Heusler MnCo2Si (Fm-3m), Al substituting for Co, 1 in 16
functional: HSE06 hybrid DFT
density of electronic states g(E) within roughly 0.4 eV on either side of the Fermi level: 0.183 states/eV per atom
spin polarisation of the electronic states near the Fermi level: 63.28 %
total spin moment m_s of the cell: 44 μ_B
largest atomic spin magnetic moment: 3.595 μ_B

TiAuAl (I4mm), (110) face, film 4.1 angstroms in thickness
functional: r2SCAN+rVV10
remark: doubtful: it includes the strain energy of another functional's geometry
surface energy σ: 1.73 J m⁻²

Ti5Mo3 (Pmm2), neutral molybdenum antisite on the titanium site (site 4 of 4), 32 atoms/cell
functional: GGA-PBEsol
density of electronic states g(E) within roughly 0.4 eV on either side of the Fermi level: 1.396 states/eV per atom

BeAg2SnS4 (I-42m)
functional: GGA-PBEsol
remark: doubtful: the gap is so narrow that the bands may be inverted
electron effective mass m*: 0.09 m₀

YNi4Sn6 (I-42m)
functional: GGA-PBEsol
bulk modulus B_0: 99 GPa

SrVCoP2 (I-4m2), Cu substituting for Co, 1 in 5
functional: GGA-PBEsol
density of electronic states g(E) within roughly 0.4 eV on either side of the Fermi level: 0.763 states/eV per atom
spin polarisation of the electronic states near the Fermi level: 10.62 %
total spin moment m_s of the cell: 3.437 μ_B
largest atomic spin magnetic moment: 0.656 μ_B

ScIrAl2, (001)-oriented film, thickness: approx. 14 Å, indexing: ordered cell, substitution: Si for outermost Al
functional: HLE17
density of electronic states g(E) within roughly 0.2 eV on either side of the Fermi level: 0.555 states/eV per atom

CaMg2PBi (P3m1), neutral bismuth antisite on the phosphorus site, 45-atom simulation cell, with respect to the elemental phases
functional: r2SCAN meta-GGA
defect formation energy: 1.01 eV

Ca3Ag8 (Im-3m)
functional: GGA-PBEsol
calculated electronic gap between occupied and empty levels: 0.000 eV

Rb2CdO2 (Pbcn), (001) surface, 6.3 Å film
functional: HSE06 hybrid DFT
ionisation energy: 2.71 eV

Co2NiB (I-4)
functional: GGA-PBEsol
heat of formation: -0.22 eV per atom

Cd4S3Te (Pm), neutral cadmium-site vacancy (site 2 of 4), 32-atom simulation cell, with respect to the elemental phases
functional: r2SCAN+rVV10
remark: doubtful: it includes the strain energy of another functional's geometry
defect formation energy: 4.02 eV

Ag9Cu (Pmmm)
functional: r2SCAN meta-GGA
unit cell dimension a: 2.855 angstrom
b-axis lattice constant: 4.021 angstrom
lattice constant c: 14.58 angstrom
crystal density: 10.26 g/cc
average nearest-neighbour interatomic distance: 2.814 angstrom
minimum interatomic distance: 2.714 angstrom

Ba2Zn4In3Sn (C222), zinc-site cobalt (site 2 of 3), sublattice concentration 1/12
functional: GGA-PBEsol
remark: doubtful
total spin moment m_s of the cell: 1.299 μ_B

Fe3Co3Ga2 (Pmmm), iron-site platinum (next to 4 Fe and 4 Ga), dopant: Pt, 16.7%
functional: HSE06 hybrid DFT
density of electronic states g(E) within roughly 0.4 eV on either side of the Fermi level: 0.213 states/eV per atom
spin polarisation of the electronic states near the Fermi level: 19.56 %
total spin moment m_s of the cell: 24.46 μ_B
largest atomic spin magnetic moment: 3.310 μ_B

Au2GaSn2 (Cmc21), (110) face, film 8.1 angstroms in thickness
functional: r2SCAN+rVV10
surface energy σ: 0.74 J m⁻²